Simulation summary

crystal; symmetry; case; functional; remark; bulk elastic modulus [GPa]; experiment
Cu₁₂SbSn₃; Fmm2; -; PET-MAD-S 1.6 (machine-learned potential); -; 108; -
CoMo₄Ta; Cmmm; -; EAM (force field); -; 214; -
L21 Co₂GaV; -; -; PET-OMat-S (machine-learned potential); -; 198; -
Sc₅Si₄; C2/m; -; DFT-PBEsol; -; 99; -
NbVRu3Sn2; R3m; -; PET-OMAD-S (machine-learned potential); -; 195; -
Ag₃Gd₃GeSi₂; P-62m; -; PET-OMat-S (machine-learned potential); -; 77; -
AsHfMn₂P; P4/nmm; -; MACE-MPA-0 (machine-learned potential); -; 129; -
CuPdSrZn; R3m; -; DFT (r2SCAN); -; 57; -
Cu₄Ni₂Pd; P-1; -; PET-OMat-S (machine-learned potential); -; 165; -
GaNaSb; C2/m; -; DFT-PBEsol; -; 28; -
AlS₄W; C2/m; -; PET-MAD-S 1.6 (machine-learned potential); -; 58; -
Mg₇MnO₈; P4/mmm; -; rigid-ion Morse (force field); -; 162; -
Li₃MgRu₄Zn₄; Cm; -; DFT-PBEsol; -; 125; -
CrLaRh₆; P4/mmm; -; DFT-PBEsol; -; 199; -
C₁₀H₈N₂O₂Te; P-1; -; SevenNet-l3i5+D3(BJ) (machine-learned potential); doubtful: it relaxed to a cell whose proportions differ from the given one's by over 8%; 15; -
L10 IrNb; -; -; DFT (LDA); -; 301; bulk modulus 301 GPa (CuAu type)
Ta2RuCo3Ni2; Cmmm; -; DFT (r2SCAN); -; 236; -
Cu₃Rh₅; Cmmm; -; DFT-PBEsol; -; 238; -
Ba₂CaMnO₆; Fm-3m; -; CHGNet 0.3.0 (machine-learned potential); -; 96; -
AsPbSc₄Te₂; P2/m; -; hybrid DFT (HSE06); -; 71; -
O₄TiW; I4₁md; -; PET-MAD-S 1.6 (machine-learned potential); -; 252; -
Ir₃Sc₂Ti₂; R-3m; -; PET-MAD-S 1.6 (machine-learned potential); -; 138; -
HfMg₂O₆Sb; R3; -; SevenNet-0 (machine-learned potential); -; 139; -
AsBa₂Cs₂P; P4mm; -; hybrid DFT (HSE06); -; 16; -
IrPt₃Si₄Zr₂; P-4m2; -; PET-OMat-S (machine-learned potential); -; 188; -
AgAuCoPtSn₄; Cm; -; PET-OMat-S (machine-learned potential); -; 83; -
Cu₆NiPt; P4/mmm; -; EAM (force field); -; 150; -
Sc5Co4Pb; P4/mmm; -; PET-OMat-S (machine-learned potential); -; 89; -
Ga₂GeNa₂Sn; P-6m2; -; SevenNet-l3i5 (machine-learned potential); -; 34; -
Ge₂Ru; P4/mmm; -; DFT (r2SCAN); -; 146; -
Ag₂Ca₂GaSn₃; Cm; under 0.5 GPa; SevenNet-l3i5 (machine-learned potential); -; 51; -
In2Al4As5P; P3m1; -; DFT (r2SCAN); -; 71; -